formula  symmetry  case  functional  remark  E$_{surf}$ [J/m^2]
Au$_{3}$Li  #221  (111)-oriented surface, 6.9 Å thick film  PW91  doubtful: it includes the strain energy of another functional's geometry  0.65
ZrTiO$_{4}$ (zirconium titanate)  #7  (010)-oriented surface, 15.0 Å thick film  LDA+U  doubtful: it includes the strain energy of another functional's geometry  1.96
N$_{2}$TiZr  #123  (110)-oriented surface, 8.9 Å thick film  PBE  -  1.23
2H-LiNbS$_{2}$  -  (11-20)-oriented surface, 5.0 Å thick film  MACE-MPA-0 (machine-learned potential)  -  1.13
SnO$_{2}$ (tin dioxide)  #122  (110)-oriented surface, 6.2 Å thick film  PBE  -  0.45
ferruccite (sodium tetrafluoroborate)  #63  (001)-oriented surface, 6.9 Å thick film  CHGNet 0.3.0+D3(BJ) (machine-learned potential)  -  0.24
NiAs-type vanadium phosphide  -  (10-10)-oriented surface, 5.3 Å thick film  MACE-MPA-0 (machine-learned potential)  -  1.57
D022 tantalum trialuminide  #139  (100)-oriented surface, 5.8 Å thick film  EAM (force field)  -  1.06
Cr$_{2}$Si$_{6}$W  #21  (001)-oriented surface, 12.8 Å thick film  r2SCAN  doubtful: it includes the strain energy of another functional's geometry  1.97
GeMoSi$_{3}$W  #38  (010)-oriented surface, 4.6 Å thick film  SevenNet-l3i5 (machine-learned potential)  -  1.23
Al$_{3}$Sn  #139  (100)-oriented surface, 4.3 Å thick film  r2SCAN  doubtful: it includes the strain energy of another functional's geometry  0.60
Li$_{2}$PtF$_{6}$ (lithium hexafluoroplatinate(IV))  #136  (001)-oriented surface, 13.7 Å thick film  rSCAN  doubtful: it includes the strain energy of another functional's geometry  0.39